| Crystal | System | Theory | Remark | Reaction energy (from the separated reactants to the adsorbed products) [eV] |
|---|---|---|---|---|
| clean molybdenum (110) surface | reaction [C6H6N]* + Mo(NtBu)2(NMe2)2 → NMe2* + [C6H6N]Mo(NtBu)2(NMe2)* (Mo(NtBu)2(NMe2)2 = bis(tert-butylimido)bis(dimethylamido)molybdenum) at a full inhibitor layer of aniline (bound by aniline → C6H6N* + ½ H2; 2.6 per nm²), less one molecule per cell,, 1.54 nm² surface unit cell | optB88-vdW//r2SCAN+rVV10 | not checked against measurements | -1.88 |